DFT results

Task: estimate the DFT (PBEsol) result for IrPtP (space group F-43m, no. 216).
Answer: net magnetic moment μ 0.00 μB/atom

Q: What does r2SCAN+D4 give for ZnW$_2$O$_5$Cl$_4$ (space group I-4m2, no. 119)?
A: The net magnetic moment μ is 0.00 μB/atom.

Q: What does r2SCAN+D3 give for KrCl$_2$ (space group Ibam, no. 72)?
A: The net magnetic moment μ is 0.00 μB/atom.

Q: What does DFT (PBEsol) give for LiSrP (space group Pnma)?
A: The net magnetic moment μ is 0.00 μB/atom.